{"compound": "orthorhombic Cs2Bi2O5", "space_group": "Imma, No. 74", "method": "HSE06", "calculated band gap [eV]": 0.00}